DFT results

[PBEsol] delta′-NbN in P63/mmc, (10-10) surface, 10.3 Å film: vacuum work function = 3.76 eV [experiment: NbN (phase not stated): work function 3.92 eV]
[LDA] SnGeSe4 in C2/m, sheet, 1 layer: ionization potential = 5.76 eV
[HSE06@PBE] triclinic Cs3P2Br4Cl5 in P1, #1: computed bandgap = 2.65 eV
[MACE-MPA-0 (machine-learned potential)] Ca6AsNSb2 in Fm-3m: Debye temperature (elastic) = 303.1 K
[r2SCAN+D3(BJ)] B2 LiAg(110) surface, slab thickness = 4.4 Å: mean density of states in a window of roughly ±0.2 eV centred on E_F = 0.313 states/eV per atom
[PBE] hexagonal FePd(11-20) surface in P-6m2, #187, slab thickness = 4.1 Å: vacuum work function = 4.54 eV
[PBE] NiFe, film, in (001) orientation,, ~9 Å slab cut parallel to the {110} planes of the cubic parent structure: vacuum work function = 4.27 eV
[PBE] tetragonal SrPd2As2 in I4/mmm, #139: mean density of states in a window of roughly ±0.2 eV centred on E_F = 0.407 states/eV per atom